Computed values

Q: What does r2SCAN give for Ga3 Sc4 Si5 (#8)?
A: The density of states within about 0.4 eV of the Fermi level is 0.455 states/eV per atom and the highest zone-centre vibration of the computed cell is 344.9 cm⁻¹.

Q: What does optB88-vdW give for Se8 Ta2 W1 Zr1 (#156)?
A: The density of states within about 0.4 eV of the Fermi level is 0.471 states/eV per atom.

Task: estimate the r2SCAN result for Co1 Cu10 Pt1 (#12).
Answer: density of states within about 0.4 eV of the Fermi level 0.339 states/eV per atom, spin polarisation near the Fermi level -12.72 %, highest zone-centre vibration of the computed cell 258.8 cm⁻¹, largest spin moment on one atom 1.905 μB and energy of mixing from PtCu5 and CoCu5 in the Cmmm structure 4.425 meV/atom

Q: What does PBEsol give for Ag1 Au6 Li1 (#65) (remark: doubtful: it relaxed to a cell whose proportions differ from the given one's by over 8%)?
A: The density of states within about 0.4 eV of the Fermi level is 0.267 states/eV per atom, the highest zone-centre vibration of the computed cell is 290.8 cm⁻¹ and the energy of mixing from Au3Ag and Au3Li in the I4/mmm structure is 3.144 meV/atom.

Q: What does HISS give for SrRhSn (P4/nmm)?
A: The density of states within about 0.4 eV of the Fermi level is 0.477 states/eV per atom.

Task: estimate the PBEsol result for Ag1 Ru2 Y3 (#123).
Answer: density of states within about 0.4 eV of the Fermi level 0.518 states/eV per atom and highest zone-centre vibration of the computed cell 213.7 cm⁻¹

Q: What does WC give for Sr3Ca3Co2CuAl3 (Cm)?
A: The density of states within about 0.4 eV of the Fermi level is 0.857 states/eV per atom.

Task: estimate the LAK result for Cr1 Si8 W3 (#21).
Answer: density of states within about 0.4 eV of the Fermi level 0.265 states/eV per atom

Q: What does r2SCAN give for TiNb5N6 (P-62m)?
A: The density of states within about 0.4 eV of the Fermi level is 0.290 states/eV per atom.

Q: What does SCAN+rVV10 give for Ge1 Hf1 Se4 (#88) (+2.4% strain applied along the [100] axis)?
A: The density of states within about 0.4 eV of the Fermi level is 0.260 states/eV per atom.

Q: What does r²SCAN+rVV10 give for MgYNi2Ga2 (C2/m)?
A: The density of states within about 0.4 eV of the Fermi level is 0.583 states/eV per atom.

Task: estimate the LDA result for NiPt2Fe (P4/mmm).
Answer: density of states within about 0.4 eV of the Fermi level 1.086 states/eV per atom, spin polarisation near the Fermi level -46.38 % and largest spin moment on one atom 3.027 μB

Task: estimate the WC result for Nb3Se (Pm-3n).
Answer: density of states within about 0.4 eV of the Fermi level 0.575 states/eV per atom

Q: What does sX-LDA give for TiMoHfC3 (P3m1)?
A: The density of states within about 0.4 eV of the Fermi level is 0.301 states/eV per atom.

Task: estimate the PBEsol result for Au2 Cd1 Ge1 S3 Te1 (#8).
Answer: density of states within about 0.4 eV of the Fermi level 0.105 states/eV per atom and highest zone-centre vibration of the computed cell 351.7 cm⁻¹

Q: What does r²SCAN+rVV10 give for La2 N1 Ni2 O3 (#69)?
A: The density of states within about 0.4 eV of the Fermi level is 0.287 states/eV per atom, the spin polarisation near the Fermi level is -23.67 % and the largest spin moment on one atom is 0.695 μB.

Q: What does SOGGA give for As6 Ga7 N1 (#160) (at the lattice parameters of In7NAs6)?
A: The density of states within about 0.4 eV of the Fermi level is 0.124 states/eV per atom.

Task: estimate the LDA result for Ca1 Mg1 (#65).
Answer: density of states within about 0.4 eV of the Fermi level 0.837 states/eV per atom

Q: What does HSE06 give for Al2 Ga1 La2 Sn1 (#38)?
A: The density of states within about 0.4 eV of the Fermi level is 0.353 states/eV per atom.

Task: estimate the HSEsol result for Ag1 Au1 Sc1 (#107).
Answer: density of states within about 0.4 eV of the Fermi level 0.280 states/eV per atom

Q: What does r2SCAN give for C8 Ge3 Mo2 Ti3 (#156)?
A: The density of states within about 0.4 eV of the Fermi level is 0.316 states/eV per atom.

Task: estimate the LDA result for Se4 Te4 V1 W3 (#25).
Answer: density of states within about 0.4 eV of the Fermi level 0.320 states/eV per atom

Q: What does PBEsol give for Ag3 F2 S1 (#12)?
A: The density of states within about 0.4 eV of the Fermi level is 0.263 states/eV per atom.

Task: estimate the LDA result for Ga1 In2 Ni3 Ti3 (#38).
Answer: density of states within about 0.4 eV of the Fermi level 0.707 states/eV per atom

Task: estimate the HSE06+D3(BJ) result for Hf1 S3 Se5 V3 (#6) (at the lattice parameters of HfPt3S3Se5).
Answer: density of states within about 0.4 eV of the Fermi level 0.295 states/eV per atom, spin polarisation near the Fermi level 38.83 % and largest spin moment on one atom 1.635 μB

Task: estimate the SG4 result for Pb5 Sn3 (#215).
Answer: density of states within about 0.4 eV of the Fermi level 0.229 states/eV per atom, highest zone-centre vibration of the computed cell 141.6 cm⁻¹ and energy of mixing from Sn and Pb in the Fd-3m structure 27.42 meV/atom

Task: estimate the mBEEF result for V1 W1 (#65).
Answer: density of states within about 0.4 eV of the Fermi level 0.905 states/eV per atom

Task: estimate the PBEsol result for Co3 Pd2 (#139).
Answer: density of states within about 0.4 eV of the Fermi level 1.097 states/eV per atom, spin polarisation near the Fermi level -61.80 %, highest zone-centre vibration of the computed cell 257.0 cm⁻¹ and largest spin moment on one atom 1.869 μB

Q: What does AM05 give for Mn1 Si4 (#139)?
A: The density of states within about 0.4 eV of the Fermi level is 0.563 states/eV per atom, the spin polarisation near the Fermi level is -2.41 % and the largest spin moment on one atom is 0.079 μB.

Task: estimate the LDA result for ordered Sr0.5Ca1.5Pb3Ga (#160) (remark: doubtful).
Answer: density of states within about 0.4 eV of the Fermi level 0.505 states/eV per atom

Task: estimate the N12 result for Al1 Ir1 Pt1 Ta1 (#160) (remark: doubtful: it relaxed to a cell whose proportions differ from the given one's by over 8%).
Answer: density of states within about 0.4 eV of the Fermi level 0.570 states/eV per atom

Q: What does TM give for Ag1 Hf4 Rh1 (#123)?
A: The density of states within about 0.4 eV of the Fermi level is 0.595 states/eV per atom.